HSE run on α-Al2O3 [R-3c], Os on Al's site, charge 0, spin 1/2, about C3 symmetry, nucleus: O with 3 Al at 1.82 to 1.96 Å and 1 Os at 2.02 Å, 2.02 Å from the atom with the most spin, mean of 3 alike finished: principal ¹⁷O hyperfine value (smallest in size) = 1.94 MHz, principal ¹⁷O hyperfine value (middle in size) = 3.44 MHz, principal ¹⁷O hyperfine value (largest in size) = -13.1 MHz, core-polarization part of the isotropic ¹⁷O hyperfine coupling = 2.81 MHz
LAK on r2SCAN+rVV10 geometries run on 2H-MoSe2 (P63/mmc) with N on 1% of the Se sites (3.2×10²⁰ cm⁻³), bulk layered crystal, periodic array of neutral dopants, at the undoped r2SCAN+rVV10 lattice, no spin-orbit coupling (remark: not checked against measurements; its carriers are neither clearly free nor bound; the valence band edge is ill-defined) finished: shift on doping of the lowest level into which the valence band edge splits (minority spin) = -0.226 eV, spectral weight of the lowest level into which the valence band edge splits (minority spin) = 40 %, shift on doping of the second-lowest level into which the valence band edge splits (minority spin) = 0.221 eV, spectral weight of the second-lowest level into which the valence band edge splits (minority spin) = 57 %
optB88-vdW//rev-vdW-DF2 run on Al(CH3)2Cl adsorbate on the Al3Sc(111) slab with mixed Al–Sc termination and a pre-existing Cl adlayer of 8.6 atoms/nm², supercell area of 1.16 nm² (remark: the same calculation in rev-vdW-DF2 missed its lab check on clean surfaces; an adsorbed state may be short-lived; it binds differently on the clean surface) finished: change in adsorption energy from the clean surface (positive if weaker) = 0.96 eV
GGA-PBEsol run on Zn-substituted SrHfO3 perovskite (1 Zn replacing Hf, 1 O vacancy, 8-f.u. cell), lowest in energy of the arrangements tried, cell shape and volume relaxed, space group P1 (remark: not checked against measurements) finished: lowest zone-center optical phonon (39-atom cell, no LO-TO splitting) = 59 cm-1, highest zone-center optical phonon (39-atom cell, no LO-TO splitting) = 818 cm-1
HSE06 ΔSCF on r2SCAN+rVV10 geometries run on hydroxylated h-La2O3(0001) with 10.0 OH nm⁻², Si atom (in SiH2; bonded to 2 H, and to 2 O of the surface) of reacted SiH2Cl2 (split into SiH2 (on O) and 2 × Cl (on La)), surface concentration Γ = 0.83 nm⁻² (remark: not checked against measurements; one of several forms of this termination; the surface is metastable, as it has a lower form; other products may be lower; a little less sure, as it converged slowly) finished: core-level Si 2p3/2 binding-energy shift (relative to Si bonded to 2 H and 2 Cl in gaseous SiH2Cl2) = -2.55 eV
PBEsol on HSE06 geometries run on C-type O3Y2, Hf dopant on an Y site neighboring an Al dopant on an Y site, charge 0, spin 1/2, on the Y site with 6 O at a mean 2.28 Å and the Y site with 6 O at a mean 2.28 Å, about C1 symmetry, nucleus: Y with 6 O at 2.30 to 2.36 Å, 3.77 Å from the atom with the most spin finished: net spin on the atom (in its Voronoi cell) = 0.141 electrons
PBEsol ΔSCF on r2SCAN+rVV10 geometries run on non-crystalline HfO2 carrying 6.7 fluorine atoms per nm² of surface, S atom (bonded to 2 H, and to Hf of the surface) of intact adsorbed H2S, surface concentration Γ = 0.84 nm⁻² (remark: not checked against measurements; one small patch, and a learned potential made the glass; the surface is metastable, as it has a lower form) finished: core-level S 2p3/2 binding-energy shift (relative to S bonded to 2 H in gaseous H2S) = 0.16 eV
r2SCAN+rVV10 run on Q³ α-cristobalite SiO2(101) surface (4.9 SiOH nm⁻²), band of the rock of NH2 bonded to Hf (mixed with the Hf-N stretch of NH2 bonded to Hf; 2 modes per cell) at the reacting site after the step O-HfBr3* + NH3 → O-HfBr2(NH2)* + HBr (earlier: HfBr4 binds at O-H and loses Br as HBr), 1.6 nm² surface cell (remark: not checked against measurements; the product may have lower forms; less sure, as it couples to atoms that were held) finished: infrared intensity (per cell, field normal to the surface) = 2.0 km/mol
optB88-vdW on rev-vdW-DF2 geometries run on bare Ag(111), ordered monolayer of the carboxylic acid C8H8O2 (R-COOH → RCOO* + ½ H2, R = benzyl) (remark: this kind of calculation missed its lab check) finished: packing density with the lowest energy per molecule (out of 3.47, 3.97 and 4.63) = 3.47 molecules/nm²
rev-vdW-DF2 run on clean Rh(111) single-crystal surface, ordered monolayer of the phosphonic acid C6H2F5O3P (R-PO(OH)2 → RPO3H* + ½ H2, R = pentafluorophenyl), surface density 3.22 molecules per nm², 2 in each cell (remark: not checked against measurements) finished: reaction energy per molecule (from the uncoated surface and the gas, negative if favourable) = -1.82 eV, reaction energy per area (from the uncoated surface and the gas, negative if favourable) = -5.9 eV/nm², work function of the uncoated surface = 5.45 eV
rev-vdW-DF2 run on unmodified GaN (10-10) surface, ordered monolayer of the phosphonic acid C12H11O3P (R-PO(OH)2 → RPO3H* + H*, R = biphenyl-4-yl, H* on a surface anion), surface density 3.04 molecules per nm², 1 in each cell (remark: protons moved, so the layer isn't quite the equation's product) finished: mean number of bonds to the surface = 2 per molecule, mean bond length from the molecule's O to the surface's Ga = 1.84 Å
HSE06 (partly with r2SCAN force constants) + T-matrix run on Si, substitutional Sr, spin-1/2 defect with net charge +1, Sr in an off-center position (remark: not checked against measurements; leaves out scattering by the defect's spin or reorientation; rough, as its spin state depends on the k-points; rough, as an atom is too loosely held to be harmonic) finished: lowest resonant phonon-scattering frequency (sharp or broad, from the scattering phase shifts) = 1.1 THz
r²SCAN run on N on Ge's site with added H near the interface of pseudomorphic Si0.5Ge0.5 on Si(001), 3.1 angstroms inside the Si0.5Ge0.5 from interface 1 (remark: one site in one model; the passivant doesn't stay bonded at the defect; not checked against measurements) finished: passivation reaction energy (negative if exothermic) exchanging atoms with H2 molecules (Fermi level at mid-gap of Si0.5Ge0.5) = -0.21 eV
RPBE//rev-vdW-DF2 run on the reaction Si2H6* → SiH3SiH2* + H* on Mo(321) precovered with 10.8 F per nm², 1.11 nm² cell (remark: not checked against measurements; an adsorbate has partly split; an adsorbed state may be short-lived; it may split as it lands) finished: reaction energy (each species adsorbed separately) = -0.42 eV
r²SCAN run on In-Ga-Zn oxide (amorphous, 1:1:4 metal atomic ratio), 12 non-hydroxyl O atoms (those within 4 Å of the defect) at interstitial H (charge -1; as a hydroxyl; nearest metals Ga at 2.5 Å, Zn at 2.6 Å, Zn at 2.6 Å, Zn at 2.9 Å and Ga at 2.9 Å) (remark: not checked against measurements; a learned potential made the glass; it may ionize in a larger cell; metals trap two of the electrons, and in HSE06 such forms are almost never as stable as charge +1; without the cell's charged background, about 0.2 eV higher per unit of positive charge) finished: mean initial-state O 1s binding-energy shift (relative to the same atoms without the defect) = -0.10 eV
r2SCAN with semicore states run on In-Ga-Zn oxide (amorphous, 3:1:1 metal atomic ratio), In atom (bonded to 5 O at 2.08 to 2.20 Å), quenched sample no. 6, free of defects (remark: such values missed their lab check, which had only other elements; a learned potential made the glass) finished: quadrupole coupling C_Q of ¹¹⁵In = 177 MHz
binary-encounter-Bethe (BEB) theory on G0W0 levels//ωB97X-D3(BJ) run on gaseous Sn(iPr)(NMe2)2, name: bis(dimethylamido)(isopropyl)tin (remark: this method missed its lab check) finished: peak total electron-impact ionization cross section = 31.7 Å²
r2SCAN+rVV10 run on orthorhombic (Pca2_1) HfO2(001) ferroelectric capacitor with Ti-terminated TiN(111) electrodes at zero bias, 8 cation planes thick, rock-salt TiN strained to fit the film, abrupt single-domain model, polarization counted from cubic fluorite, with 1 O added for each outermost cation at its top interface, polarized toward the top interface (remark: not checked against measurements) finished: shift of the top interface's electron barrier from the stoichiometric interface's = -0.45 eV
r2SCAN with semicore states run on amorphous GaZnO_x (Ga/Zn = 2/1), Ga atom (bonded to 5 O at 1.87 to 2.08 Å), quenched sample no. 5, free of defects (remark: such values missed their lab check; a learned potential made the glass) finished: quadrupole coupling C_Q of ⁷¹Ga = -21.4 MHz
HSE06 (relaxed in HSE06) + transition-state theory with r2SCAN prefactors run on fluorine interstitial defect in amorphous In-Ga-Zn oxide of metal composition In:Ga:Zn = 2:1:2, site-averaged (remark: a learned potential made the glass; not checked against measurements; a lower hop is often missed; one hop doesn't show how mobile it is) finished: log10 of the lowest-barrier hop's rate per second (charge -1, F moves to another place, at 100 °C) = 2.6, log10 of the lowest-barrier hop's rate per second (charge -1, F moves to another place, at 250 °C) = 5.6, log10 of the lowest-barrier hop's rate per second (charge -1, F moves to another place, at 400 °C) = 7.3
DD-RSH-CAM run on c-BP, Cl dopant on a P site (remark: unreliable, as a larger cell changes the relaxation energy greatly) finished: relaxation energy (electron capture at charge +2) = 0.19 eV
r²SCAN run on Ru [Fm-3m], shear plane (111), shear direction [-1-12], remaining stresses zero (remark: not checked against measurements; in r2SCAN an instability sets in before the peak) finished: engineering shear strain at the peak stress = 24.5 %
HSE run on Al2MgO4 spinel [Fd-3m], Ni interstitial (remark: a lower state may be missing; a charge may not be stable; this method missed its lab check) finished: lowest stable charge = -2 e
HISS run on interstitial H near the interface of HfO2/SiO2 on Si(001) (model 2), 0.6 Å into the Si from interface 4, the lower (001) face of Si against SiO2, bonded to 1 O at charge +1, bonded to 1 Hf + 1 Si at charge -1, Fermi level at the VBM of Si, against H2 molecules (remark: one site in one model; not checked against measurements) finished: formation energy (charge 0) = 1.62 eV